Computed values

(100)-oriented fluorite-type AuGa₂ surface | r2SCAN | surface energy: 0.86 J/m2
(0001)-oriented CuAmO₂ surface [P6₃/mmc] | r2SCAN+U | surface energy: 0.90 J/m2
(13-1)-oriented Ag₂PdO₃ surface [Cm] | r2SCAN (remark: may be polar) | surface energy: 0.81 J/m2
(041)-oriented LiLaMg₂ surface [Cmcm] | r2SCAN | surface energy: 0.74 J/m2
(10-17)-oriented LuCuZn₂Te₄ surface [R3m] | r2SCAN+rVV10 | surface energy: 0.57 J/m2
(101)-oriented Zr₂Ir₂GeTe surface [P-4m2] | PBEsol (remark: may be polar) | surface energy: 1.61 J/m2
(201)-oriented Ta₆InSb surface [Pm-3] | PBEsol | surface energy: 2.25 J/m2
(011)-oriented CaMnSb₃ surface [Pbcm] | r2SCAN | surface energy: 0.56 J/m2